Simulation summary

We ran DFT-r2SCAN on Si diffusion along the Σ13 (31-40)[0001] symmetric tilt grain boundary in hcp Ru (remark: this method missed its lab check) and found that its migration energy of the Si–vacancy pair on Ru sites along [0001] is 1.57 eV, its migration energy of the Si–vacancy pair on Ru sites along [57̄20] is 2.57 eV, its E_m of the Si interstitial/interstitialcy along [0001] is 1.61 eV and its E_m of the Si interstitial/interstitialcy along [57̄20] is 2.12 eV.